Simulation summary

Q: What does hybrid DFT (HSE06) give for orthorhombic Ta2Pt3Se8 (space group Pbam, orthorhombic)?
A: The calculated band gap is 1.18 eV.

Task: estimate the hybrid DFT (HSE06) result for monoclinic GaAlS3 (space group Cc, monoclinic).
Answer: calculated band gap 3.41 eV